DFT results

Within LAK on r2SCAN+rVV10 geometries, 2H-phase MoS2 (P63/mmc) with 2.08% P-for-S substitution (dopant concentration 7.7×10²⁰ cm⁻³) (bulk layered structure, periodically repeated neutral impurities, r2SCAN+rVV10 lattice of the pure host, spin-orbit coupling not included) (remark: the same calculation in HSE06 missed its lab check) is found to have a calculated band gap change of the undoped host at the same hole concentration in a jellium background of 0.005 eV, a conductivity effective mass of the undoped host with an equal hole concentration in jellium of 0.855 m₀ and an unscreened free-carrier plasma energy of the dopant-free host under p-type jellium doping to the same carrier concentration of 1.11 eV.

Within r2SCAN meta-GGA, Fd-3m Si_(1−x)Al_x with x = 0.781% (3.9×10²⁰ substitutional Al atoms per cm³) (non-SOC calculation, ordered array of neutral impurities, host at its undoped r2SCAN lattice constants) (remark: the same calculation in HSE06 missed its lab check) is found to have a calculated band gap change of the undoped host at the same hole concentration in a jellium background of 0.008 eV, a conductivity effective mass of the undoped host with an equal hole concentration in jellium of 0.344 m₀ and an unscreened free-carrier plasma energy of the dopant-free host under p-type jellium doping to the same carrier concentration of 1.25 eV.

F-43m SiGe containing 8.7×10²⁰ cm⁻³ of In_Si defects (3.7% of Si sites) (long-range-ordered alloy, regularly spaced neutral dopants, constrained to the pristine r2SCAN cell, no SO coupling) was studied in TASK on r2SCAN geometries (remark: the same calculation in HSE06 missed its lab check), where its calculated band gap change of the undoped host at the same hole concentration in a jellium background equals 0.021 eV, its conductivity effective mass of the undoped host with an equal hole concentration in jellium equals 0.302 m₀ and its unscreened free-carrier plasma energy of the dopant-free host under p-type jellium doping to the same carrier concentration equals 1.99 eV.

Within r2SCAN meta-GGA, 3C-SiC (F-43m) with P on 0.926% of the C sites (4.5×10²⁰ cm⁻³) (periodic array of neutral dopants, at the undoped r2SCAN lattice, no spin-orbit coupling) (remark: the same calculation in HSE06 missed its lab check) is found to have a calculated band-gap change ΔEg for jellium electron doping of the pure host to the same carrier concentration of -0.004 eV, an electron optical mass in the jellium-doped pure host at equal carrier density of 0.326 m₀ and an unscreened free-carrier plasma energy of the undoped crystal with as many electrons and a uniform neutralising background of 1.38 eV.